Computed values

With r2SCAN meta-GGA, we obtain for C11b Ti₂Pd (001) (a half-occupied layer of Pd termination above Ti) a perpendicular relaxation of the outermost palladium atoms away from the slab's central plane of -0.20 angstrom.
With r2SCAN meta-GGA, we obtain for Ca₅InAl₂ (001) (space group I4/mcm) (a half-occupied layer of In termination above 2 Ca) a perpendicular relaxation of the outermost indium atoms away from the slab's central plane of -0.73 angstrom.
Calculations on the (10-11) surface of Mn2Co4GaSi (space group R-3m) (ending in half a plane of Ga over Co) with r2SCAN meta-GGA yield a perpendicular relaxation of the outermost gallium atoms away from the slab's central plane of -0.07 angstrom.
With r2SCAN meta-GGA, we obtain for Ba₃Ti₂O₇ (001) (space group I4/mmm) (BaO termination above TiO₂) a perpendicular relaxation of the outermost barium atoms away from the slab's central plane of -0.01 angstrom and a perpendicular relaxation of the outermost oxygen atoms away from the slab's central plane of -0.02 angstrom.
Calculations on the (100) surface of ScTiCu4 (space group P4/mmm) (ending in half a plane of ScCu2 over TiCu2) with r2SCAN meta-GGA yield a perpendicular relaxation of the outermost scandium atoms away from the slab's central plane of 0.00 angstrom and a perpendicular relaxation of the outermost copper atoms away from the slab's central plane of -0.21 angstrom.
Calculations on the (31-2) surface of SbS2 (space group C2/m) (ending in S over S, S and SbS) with r2SCAN+rVV10 yield a perpendicular relaxation of the outermost sulfur atoms away from the slab's central plane of 0.01 angstrom.
With r2SCAN meta-GGA, we obtain for the (10-11) surface of C14 SrMg2 (space group P63/mmc) (ending in half a plane of Mg over Mg and Sr) a perpendicular relaxation of the outermost magnesium atoms away from the slab's central plane of -0.34 angstrom.
With r2SCAN+U, we obtain for Gd₂NiO₄ (110) (space group I4/mmm) (a half-occupied layer of O termination above Gd₂NiO₂) a perpendicular relaxation of the outermost oxygen atoms away from the slab's central plane of -0.26 angstrom.
With r2SCAN+rVV10, we obtain for Y₅SbTe₅ (101) (space group C2/m) (Y₅SbTe₅ termination above Y₅SbTe₅) a perpendicular relaxation of the outermost antimony atoms away from the slab's central plane of 0.19 angstrom.
With r2SCAN meta-GGA, we obtain for Er (101̄1) (space group P6₃/mmc) (Er termination above Er) a perpendicular relaxation of the outermost erbium atoms away from the slab's central plane of -0.10 angstrom.
With r2SCAN+rVV10, we obtain for In₂SnSe₄ (100) (space group C2/m) (a half-occupied layer of Sn termination above Se) a perpendicular relaxation of the outermost tin atoms away from the slab's central plane of -0.29 angstrom.
Calculations on the (101) surface of Rb2MnCl4 (space group I4/mmm) (ending in half a plane of Cl over Rb) with r2SCAN+U+rVV10 yield a perpendicular relaxation of the outermost chlorine atoms away from the slab's central plane of 0.06 angstrom.
With r2SCAN+U, we obtain for the (001) surface of MgCo2(PO4)2 (space group P21/c) (ending in half a plane of Mg over O) a perpendicular relaxation of the outermost magnesium atoms away from the slab's central plane of -1.25 angstrom.
With r2SCAN meta-GGA, we obtain for Cr₃IrN (111) (space group Pm3̄m) (a half-occupied layer of N termination above Cr₃Ir) a perpendicular relaxation of the outermost nitrogen atoms away from the slab's central plane of -0.07 angstrom.
With r2SCAN+U, we obtain for Na₂Ni(SO₄)₂·4H₂O (010) (space group P2₁/c) (O termination above O, S (out of SO), OH, O (out of SO), H, OH and Na) a perpendicular relaxation of the outermost oxygen atoms away from the slab's central plane of -0.24 angstrom.
With r2SCAN meta-GGA, we obtain for YFe₂Si₂ (101) (space group I4/mmm) (a half-occupied layer of Y termination above Fe) a perpendicular relaxation of the outermost yttrium atoms away from the slab's central plane of -0.26 angstrom.
Calculations on Sc₂GeS₄ (100) (space group Pnma) (S termination above Ge) with r2SCAN meta-GGA yield a perpendicular relaxation of the outermost sulfur atoms away from the slab's central plane of 0.09 angstrom.
Calculations on Sc₃PN (100) (space group Cmcm) (Sc₃PN termination above Sc₃PN) with r2SCAN meta-GGA yield a perpendicular relaxation of the outermost phosphorus atoms away from the slab's central plane of 0.00 angstrom and a perpendicular relaxation of the outermost nitrogen atoms away from the slab's central plane of -0.35 angstrom.
Calculations on CuCd₂(PO₄)₂ (011) (space group P1̄) (Cd termination above O) with r2SCAN meta-GGA yield a perpendicular relaxation of the outermost cadmium atoms away from the slab's central plane of -0.61 angstrom.
Calculations on the (0001) facet of α-BBO (BaB₂O₄) (Ba termination above B₃O₆) with r2SCAN meta-GGA yield a perpendicular relaxation of the outermost barium atoms away from the slab's central plane of -0.85 angstrom.
Calculations on the (001) surface of MgZn3S4 (space group I-42m) (ending in half a plane of Zn over 2 S) with r2SCAN meta-GGA yield a perpendicular relaxation of the outermost zinc atoms away from the slab's central plane of -1.06 angstrom.
Calculations on YRu₄Sn₆ (001) (space group I4̄2m) (2 Sn termination above 2 Ru) with r2SCAN meta-GGA yield a perpendicular relaxation of the outermost tin atoms away from the slab's central plane of -0.01 angstrom.
Calculations on L21 TbAg₂In (111) (a half-occupied layer of In termination above Ag) with r2SCAN meta-GGA yield a perpendicular relaxation of the outermost indium atoms away from the slab's central plane of -0.27 angstrom.
Calculations on the (010) surface of MnSiO3 (space group Pbcn) (ending in MnO2 over Mn) with r2SCAN+U yield a perpendicular relaxation of the outermost manganese atoms away from the slab's central plane of -0.09 angstrom and a perpendicular relaxation of the outermost oxygen atoms away from the slab's central plane of 0.01 angstrom.
With r2SCAN meta-GGA, we obtain for A15 Mo₃Ge (110) (space group Pm3̄n) (a half-occupied layer of Ge termination above Mo) a perpendicular relaxation of the outermost germanium atoms away from the slab's central plane of -0.12 angstrom.
Calculations on Ta₄WMn (110) (space group P4/mmm) (Ta₄WMn termination above Ta₄WMn) with r2SCAN meta-GGA yield a perpendicular relaxation of the outermost tungsten atoms away from the slab's central plane of 0.02 angstrom and a perpendicular relaxation of the outermost manganese atoms away from the slab's central plane of -0.27 angstrom.
Calculations on ilmenite-type NiMnO₃ (101̄4) (O termination above 2 O) with r2SCAN+U yield a perpendicular relaxation of the outermost oxygen atoms away from the slab's central plane of -0.07 angstrom.
With r2SCAN meta-GGA, we obtain for NaSr₃TaO₆ (112̄0) (space group R3̄c) (2 Sr termination above 2 O) a perpendicular relaxation of the outermost strontium atoms away from the slab's central plane of -0.21 angstrom.
With r2SCAN+rVV10, we obtain for La₅YP₆ (131) (space group C2/m) (La₅YP₆ termination above La₅YP₆) a perpendicular relaxation of the outermost phosphorus atoms away from the slab's central plane of -0.04 angstrom, a perpendicular relaxation of the outermost lanthanum atoms away from the slab's central plane of -0.05 angstrom and a perpendicular relaxation of the outermost yttrium atoms away from the slab's central plane of -0.22 angstrom.
Calculations on Ca₃Ag₃Al (100) (space group C2/m) (CaAl termination above Ag) with r2SCAN meta-GGA yield a perpendicular relaxation of the outermost aluminum atoms away from the slab's central plane of -0.07 angstrom and a perpendicular relaxation of the outermost calcium atoms away from the slab's central plane of -0.10 angstrom.
Calculations on the (20-1) surface of Ba2Ta6O15(TeO3)2 (space group C2/m) (ending in half a plane of O over O) with r2SCAN meta-GGA yield a perpendicular relaxation of the outermost oxygen atoms away from the slab's central plane of 0.29 angstrom.
With r2SCAN meta-GGA, we obtain for BiInO₃ (100) (space group Pnma) (2 O termination above BiO) a perpendicular relaxation of the outermost oxygen atoms away from the slab's central plane of -0.18 angstrom.